Computed values

Crystal; Space group; Functional; Unit-cell parameter a [angstrom]; Unit cell dimension c [angstrom]
tetragonal MgMoPt6; P4/mmm, tetragonal; r²SCAN; 3.932; 7.872